| formula | system | theory | remark | transition level above valence band of monolayer MoS2 (+2/+1) [eV] | transition level above valence band of monolayer MoS2 (+2/0) [eV] |
|---|---|---|---|---|---|
| O vacancy near the interface between amorphous Al₂O₃ and monolayer MoS₂, Al₂O₃ on top | layer: amorphous Al₂O₃, distance from interface 1: 6.2 Å, bonded atoms: 3 Al | TASK | one site in one model; one charge is only metastable; a nearby site is lower; a lower state of another sort isn't counted; includes a wider rearrangement of the stack; not converged with the cell's size; a lower structure may be missing; the same calculation in HSE06 missed its lab check | 4.12 | 3.29 |